Boltzmann equation in r2SCAN+U predicts that MnNiO3 [R3c] (remark: without scattering by spins) has a ratio of maximum to minimum directional lattice thermal conductivity at 300 K from the Boltzmann transport equation with r2SCAN+U of 1.09, a minimum over directions of the lattice thermal conductivity κ_l at 300 K from Boltzmann transport using r2SCAN with a Hubbard U correction of 26.04 W m⁻¹ K⁻¹ and an isotropically averaged lattice contribution to the thermal conductivity at 300 K (DFT+U, r2SCAN functional) of 26.8 W m⁻¹ K⁻¹.